Computed values

hexagonal Co₃NiCu₃Hg [P6̄m2] was studied in PBEsol, where its density of states within about 0.2 eV of the Fermi level equals 0.868 states/eV per atom, its spin polarisation near the Fermi level equals -56.01 % and its largest spin moment on one atom equals 1.552 μB.
Within HSE06@PBE, phenacite-type germanium(IV) nitride (uniaxial strain ∥ [0001]: -2%) is found to have a calculated band gap of 3.3 eV.
Within PBEsol, vacancy-ordered double perovskite cesium hexachlorostannate(IV) [Fm3̄m] (-1% isotropic strain within the (001) plane) is found to have an energy relative to the unstrained cell of 0.404 meV/atom and a mean in-plane stress, positive in tension of -0.195 GPa.
rhombohedral ordered Ge₀.₂₅Si₀.₇₅ [R3m] (under 1.5 GPa pressure) was studied in HSE06@PBE, where its calculated band gap equals 1.1 eV.
tetragonal KLaTa₂O₆ [P4/mmm] was studied in PBEsol, where its lattice constant a equals 4.023 Å, its lattice constant c equals 7.991 Å, its density equals 8.164 g/cm³ and its mean distance to the nearest neighbour equals 2.162 Å.
Within PBE, Cr5Ga11Al2 [Amm2] is found to have a net magnetic moment of 0.1 μB per atom.
trigonal GaAlPAs [P3m1] (ε_biax = +1% in the (0001) plane, all other strains zero) was studied in PBEsol, where its calculated band gap equals 1.0 eV.
Within PBEsol, trigonal B₂NP [P3m1] (uniaxial strain ∥ [0001]: +2%) (remark: without LO-TO splitting) is found to have a highest zone-center phonon frequency of 909 cm⁻¹.